We ran r2SCAN + a Boltzmann size-effect model on tetragonal YCu2Si2 (I4/mmm, no. 139) (single-crystalline, (100) top surface, I ∥ [010], specularity parameter p = 0 at all surfaces) (remark: not checked against measurements; its bulk resistivity comes from a calculation that missed its lab check) and found that its thin-film resistivity at 295 K (5 nm thick) is 30.6 μΩ cm, its thin-film resistivity at 295 K (10 nm thick) is 21.0 μΩ cm and its thin-film resistivity at 295 K (20 nm thick) is 15.5 μΩ cm.
We ran r2SCAN + a Boltzmann size-effect model on rock-salt NbC (Fm-3m) ((110) top surface, current along [1-10], single crystal with fully diffuse surfaces) (remark: not checked against measurements; its bulk resistivity comes from a calculation that missed its lab check) and found that its thin-film resistivity at 295 K (5 nm thick) is 34.0 μΩ cm, its thin-film resistivity at 295 K (10 nm thick) is 28.8 μΩ cm and its thin-film resistivity at 295 K (20 nm thick) is 26.5 μΩ cm.